DFT results

r2SCAN+rVV10 run on Fe adatom on Ta(100) (remark: this method missed its lab check on metal adatoms; functionals disagree on its spin) finished: adsorption energy from the free atom (negative if bound) = -4.730 eV
ωB97M-V/SMD//B3LYP-D4 run on first intermediate in the aqueous cleavage of the Si-Si bond of SiH3-SiH3 (a cluster model of silicon) by OH⁻, no further explicit waters, etchant at 1 mol/L, associative path; at this point: adduct finished: Si-Si Wiberg bond order (bond to the leaving group) = 0.74, intrinsic atomic orbital charge on the central Si = 0.73 e, intrinsic atomic orbital charge on the leaving Si = 0.11 e, Si-O Wiberg bond order (new bond) = 0.46
r2SCAN molecular dynamics run on hydroxylated monoclinic HfO2(-111) with 2.3 terminal OH and 2.3 bridging OH per nm², recoil ejection of H from the surface, single trajectory, topmost H bonded to 1 surface O atom and given 5.892 eV of kinetic energy along the outward normal, 1.31 nm² supercell, T = 0 K finished: greatest force pulling the H back = 5.46 eV/Å, rise of the H at the greatest force = 0.62 Å, angle of its flight from the normal (as the H comes clear) = 57 degrees, kinetic energy of its lateral motion (as the H comes clear) = 0.47 eV, kinetic energy of the slab (as the H comes clear) = 0.05 eV, largest displacement in the slab (as the H comes clear) = 0.18 Å
DFT (r2SCAN) run on Ga vacancy near the pseudomorphic Al0.5Ga0.5N/GaN(0001) interface, GaN side of interface 1, the Ga-face (0001) of GaN facing Al0.5Ga0.5N, 6.2 Å in, 4 N neighbours (remark: one site in one model; the same calculation in HSE06 missed its lab check) finished: transition level above valence band of GaN (0/-1) = 0.93 eV, transition level above valence band of GaN (-1/-2) = 1.34 eV, transition level above valence band of GaN (-2/-3) = 1.75 eV
DFT (r2SCAN) run on rhenium (Re) (P63/mmc, no. 194), H interstitial at the (0001) I2 stacking fault finished: Bader charge of H (on the lowest site in the fault) = -0.35 e, distance from H to its nearest atom (on the lowest site in the fault) = 1.942 Å, Bader charge of H (far from the fault) = -0.34 e, distance from H to its nearest atom (far from the fault) = 1.985 Å, relaxation volume (far from the fault) = 1.8 Å³
LAK on r2SCAN geometries run on a-GaZnO (Ga:Zn = 1:1), O atom (bonded to 1 Ga and 3 Zn at 1.88 to 2.34 Å), no defects, quench #4 (remark: such values missed their lab check; a learned potential made the glass) finished: quadrupole coupling C_Q of ¹⁷O = 2.38 MHz
HISS run on interstitial O near the interface of amorphous HfO2 on amorphous InGa3Zn2O8, 0.7 Å into the amorphous HfO2 from interface 1, bonded to 1 O at charge +2, bonded to 2 Hf + 2 Zn at charge -2 (remark: one site in one model; includes a wider rearrangement of the stack; not converged with the cell's size; the same calculation in HSE06 missed its lab check) finished: effective correlation energy U (charge -1) = -0.83 eV
harmonic transition-state theory on rev-vdW-DF2 run on reaction Ti(N(CH3)2)2Cl2* → Ti(N(CH3)2)2Cl* + Cl* on Al-terminated Al3Ti(110) precovered with 7.1 CH3 per nm², periodic surface cell of 1.4 square nanometres (remark: this method missed its lab check on clean surfaces' barriers; the layer has a lower arrangement that the search missed; the layer rearranges into a higher form than its reference, and a lower one may exist; the search may have missed a lower arrangement of the layer; the layer is metastable; any barrier to entering the layer is left out; only an estimate, as no saddle converged; may be too fast, as any rise to the separated fragments isn't counted) finished: log10 of the reaction probability per collision from the gas (300 °C, if the layer doesn't block it) = -8.8
HSE06 on r2SCAN geometries run on AlAs:C (F-43m, N_C = 6.8×10²⁰ cm⁻³, 3.12% of As sites), neutral dopants in a periodic supercell, undoped r2SCAN lattice parameters, without SOC (remark: not checked against measurements) finished: band velocity relative to the undoped band's (corrected for the array's band folding, at the Fermi surface) = 0.99, spectral weight kept by the unfolded band (at the Fermi surface) = 93 %, share of the band on C (at the Fermi surface) = 1.0 %, share of the band on the replaced atom before doping (at the Fermi surface) = 2.6 %
DFT (r2SCAN) run on a-InGaZnO4 (low density, 5.24 g/cc), O atom (bonded to 2 In and 1 Ga; 3.21 Å from the defect) at an O vacancy with one H 4.2 Å away (charge -1; as H on metal; the missing O was bonded to 2 In and 1 Zn; the metals nearest to the vacant site are In at 1.6 Å, In at 1.8 Å, Zn at 2.2 Å, Zn at 2.6 Å and In at 3.4 Å) (remark: such values missed their lab check; a learned potential made the glass; metals trap two of the electrons, and in HSE06 such forms are almost never as stable as charge +1) finished: quadrupole coupling C_Q of ¹⁷O = 3.81 MHz, field-gradient asymmetry η = 0.19
LDA on r2SCAN+rVV10 geometries run on w-Al0.86B0.14N(0001) capacitor (Mo(111) electrodes, shorted, V = 0), single-domain ordered alloy film of 8 cation planes, less abundant cation in zigzag chains, atomically sharp contacts to bcc molybdenum strained to the film (remark: the same calculation in HSE06 missed its lab check) finished: electron barrier (interface that the polarization points away from) = 2.80 eV, electron barrier (interface that the polarization points toward) = 2.08 eV, hole barrier (interface that the polarization points away from) = 1.67 eV, hole barrier (interface that the polarization points toward) = 2.39 eV
DFT (r2SCAN) run on titanium disilicide (TiSi2) (Fddd, no. 70), unsupported (010) film with a thickness of 0.62 nm, made, a the smallest lattice constant and c the largest, thickness 9 atomic layers, Si outermost on each face with the cut 0.72 Å above the next Ti layer, ordered one-sided adsorption of 4.9 N atoms per square nanometer on top (remark: partly reconstructed from the ideal cut) finished: density of states at the Fermi level (per atom of the conductor) = 0.486 states/(eV atom)
RPBE on r2SCAN geometries run on AuAl2 (Fm-3m), Fe on Au's site (remark: not checked against measurements) finished: solution energy (against bulk Fe and bulk Au) = 1.05 eV
DFT (r2SCAN) run on a-InGaO (In:Ga = 2:1), In atom (bonded to 6 O; 3.39 Å from the defect) at an O vacancy holding one H (charge -1; as H on metal; the missing O was bonded to 1 In and 2 Ga; nearest metals Ga at 1.8 Å, Ga at 2.0 Å, In at 2.4 Å, Ga at 2.8 Å and In at 3.1 Å) (remark: such values missed their lab check, which had only other elements; a learned potential made the glass; it may ionize in a larger cell; metals trap two of the electrons, and in HSE06 such forms are almost never as stable as charge +1) finished: quadrupole coupling C_Q of ¹¹⁵In = 145 MHz, field-gradient asymmetry η = 0.40
DD-PBE0 on HSE06 geometries run on HZO (HfZrO4) (Pc, no. 7), W–Al complex (W_Hf–Al_Zr), polar orthorhombic phase, Hf and Zr in alternate (001) planes, charge -1, spin 1, about C1 symmetry, nucleus: O with 1 W at 2.05 Å, 1 Al at 2.08 Å, 1 Zr at 2.11 Å and 1 Hf at 2.24 Å, 2.05 Å from the atom with the most spin finished: isotropic ¹⁷O hyperfine coupling a = 1.02 MHz, axial ¹⁷O hyperfine coupling b (A∥ = a + 2b) = 2.53 MHz, quadrupole coupling eQVzz/h of ¹⁷O = -2.45 MHz, net spin on the atom (in its Voronoi cell) = 0.059 electrons
harmonic transition-state theory on optB88-vdW//rev-vdW-DF2 run on reaction Mo(CH2CHCH2)Cp(CO)2* → Mo(CH2CHCH2)(CO)2* + (Cp)* on Mo(321) precovered with 6.6 CO per nm², periodic surface cell of 1.67 square nanometres (remark: the same calculation in rev-vdW-DF2 missed its lab check on clean surfaces' barriers; an adsorbate's ring lies on the surface, and has nearly left its metal; the barrier may be far too high, as the path may not begin at the reactant's lowest pose; the path may rise further; only an estimate, as no saddle converged; may be too fast, as any rise to the separated fragments isn't counted) finished: log10 of the forward rate constant in s⁻¹ (200 °C) = -18.2, log10 of the forward rate constant in s⁻¹ (300 °C) = -12.5, log10 of the forward rate constant in s⁻¹ (400 °C) = -8.5